Q: What does transition-state theory on r²SCAN+rVV10 give for the etch step (*CH2)(*O)2SiF + CH3F(g) → (*CH2)(*O)SiF2 + *OCH3 (CH3F breaking the Si-O back bond; CH2 in place of one of the site's O neighbours) on single-silanol-terminated (101) surface of α-cristobalite SiO2 with a hydroxyl density of 4.9 nm⁻² (1.63 nm² supercell) (remark: this method missed its lab check on barriers; a lower path may exist)?
A: The log₁₀ of the barrier-crossing rate (s⁻¹ per free site) from the gas phase at 25 °C and 1 Torr is -47.6, the log₁₀ of the barrier-crossing rate (s⁻¹ per free site) from the gas phase at 250 °C and 1 Torr is -26.6, the log₁₀ of the barrier-crossing rate (s⁻¹ per free site) from the gas phase at 600 °C and 1 Torr is -15.2, the log10(k/s⁻¹) for barrier crossing from the adsorbed state at 25 °C is -44.2, the log10(k/s⁻¹) for barrier crossing from the adsorbed state at 250 °C is -20.5 and the log10(k/s⁻¹) for barrier crossing from the adsorbed state at 600 °C is -7.9.

Q: What does r²SCAN molecular dynamics give for the recoil ejection of Al(OH) from the surface of restructured form of amorphous Al2O3 with OH (E_recoil = 17.14 eV applied to Al(OH) as a whole along the outward surface normal, 3 Al-O surface bonds, Al 1.63 Å below the topmost atom, 1.11 nm² cell, 0 K, single trajectory, desorbing fragment = kicked atoms and any ligands dragged along, minus those lost) (remark: a learned potential made the glass)?
A: The surface-ward force on the departing fragment at 83.8 fs is -1.37 eV/Å.

Task: estimate the PBE0-D3(BJ) on r²SCAN+rVV10 geometries result for the reaction In-O + NH3 → In-NH2 + H-O of one molecule with one In-O bond in amorphous In2O3 (at one 2.21 Å bond picked for a low transition state, with the attacked In bonded to 5 O, and the leaving O to 4 In at angles of 86°, 94° and 146° to the bond) (remark: the same calculation in r2SCAN+rVV10 missed its lab check on reaction energies; a learned potential made the glass; other bonds change too; the search is unsure in glasses with a metal; counted from a lower form of the glass).
Answer: energy change on reaction, starting from the free gas and the gas-free glass (negative when favoured) 0.35 eV

Q: What does LAK on r²SCAN geometries give for an O atom (neighbours Zn at 1.94 Å (which has 4 O), In at 2.14 Å (5 O), In at 2.18 Å (6 O), In at 2.32 Å (4 O); 3.45 Å from the defect) at an O vacancy holding one H (charge -1; as H on metal; the missing O was bonded to 2 In and 2 Zn; nearest metals Zn at 1.5 Å, In at 1.7 Å, Zn at 2.1 Å, In at 2.5 Å and In at 3.5 Å) in amorphous phase of In-Ga-Zn-O with 2:1:3 cation stoichiometry (remark: such values missed their lab check; a learned potential made the glass; it may ionize in a larger cell; metals trap two of the electrons, and in HSE06 such forms are almost never as stable as charge +1; the sign means little, as η is near 1)?
A: The oxygen-17 quadrupolar coupling C_Q is -1.41 MHz and the quadrupole asymmetry parameter η is 0.96.